formula, space group, case, lab value, theory, result
Gd5Ni3, P-1, -, -, DFT (r2SCAN), crystallographic density Dx 8.51 g/cm³; energy above the convex hull of competing phases 36 meV atom⁻¹; cohesive energy per atom 4.46 eV per atom; DOS(EF) 0.70 per eV per atom
triclinic CsBaScGe2O7, No. 2, -, -, DFT (r2SCAN), crystallographic density Dx 5.13 g/cm³; cohesive energy per atom 5.43 eV per atom
hexagonal La6Ni4RuAl3Sn, No. 187, -, -, DFT (r2SCAN), crystallographic density Dx 6.67 g/cm³; energy above the convex hull of competing phases 36 meV atom⁻¹; cohesive energy per atom 4.70 eV per atom; DOS(EF) 0.87 per eV per atom
hexagonal CaNi4B, No. 191, -, -, DFT (r2SCAN), crystallographic density Dx 6.48 g/cm³; energy above the convex hull of competing phases -6 meV atom⁻¹; cohesive energy per atom 4.76 eV per atom; DOS(EF) 0.52 per eV per atom
LaBO3, Pnma, -, "LaBO3 (high-temperature monoclinic, P21/m): density = 5.12 g/cm³ (X-ray density)", DFT (r2SCAN), crystallographic density Dx 5.30 g/cm³; cohesive energy per atom 7.07 eV per atom
CaCu5-type ThNi5, -, -, -, DFT (r2SCAN), crystallographic density Dx 10.60 g/cm³; energy above the convex hull of competing phases -56 meV atom⁻¹; cohesive energy per atom 5.23 eV per atom; DOS(EF) 0.78 per eV per atom
tetragonal Cs3CaSnCl7, No. 107, -, -, r2SCAN+rVV10, crystallographic density Dx 3.24 g/cm³; energy above the convex hull of competing phases 19 meV atom⁻¹; cohesive energy per atom 3.64 eV per atom
alpha-Pb3V2O8, C2, -, -, DFT (r2SCAN), crystallographic density Dx 7.11 g/cm³; energy above the convex hull of competing phases -4 meV atom⁻¹; cohesive energy per atom 5.19 eV per atom
hexagonal CaY2Cu3Si3, No. 187, -, -, DFT (r2SCAN), crystallographic density Dx 4.74 g/cm³; energy above the convex hull of competing phases 3 meV atom⁻¹; cohesive energy per atom 4.65 eV per atom; DOS(EF) 0.30 per eV per atom
trigonal NaSrErF6, No. 143, -, -, DFT (r2SCAN), crystallographic density Dx 5.66 g/cm³; energy above the convex hull of competing phases 5 meV atom⁻¹
B2 TiOs, Pm-3m, -, -, DFT (PBE), crystallographic density Dx 13.35 g/cm³; energy above the convex hull of competing phases -359 meV atom⁻¹; cohesive energy per atom 7.55 eV per atom; DOS(EF) 0.19 per eV per atom
trigonal LaYSiCl, No. 156, -, -, DFT (PBE), crystallographic density Dx 4.39 g/cm³; energy above the convex hull of competing phases 205 meV atom⁻¹; cohesive energy per atom 4.72 eV per atom; DOS(EF) 0.58 per eV per atom
La2ThN3, P-3m1, -, -, DFT (PBE), crystallographic density Dx 8.38 g/cm³; energy above the convex hull of competing phases -17 meV atom⁻¹; cohesive energy per atom 6.53 eV per atom; DOS(EF) 0.21 per eV per atom
LaRh2Si2, I4/mmm, -, -, r2SCAN+rVV10, crystallographic density Dx 7.63 g/cm³; energy above the convex hull of competing phases -62 meV atom⁻¹; cohesive energy per atom 6.23 eV per atom; DOS(EF) 0.51 per eV per atom
tetragonal RhInGe, No. 129, without spin polarization, -, r2SCAN+rVV10, crystallographic density Dx 8.99 g/cm³; cohesive energy per atom 4.53 eV per atom; DOS(EF) 0.45 per eV per atom
tetragonal TbSc2ZrP4, No. 139, -, -, DFT (r2SCAN), crystallographic density Dx 4.87 g/cm³; energy above the convex hull of competing phases 34 meV atom⁻¹; DOS(EF) 0.22 per eV per atom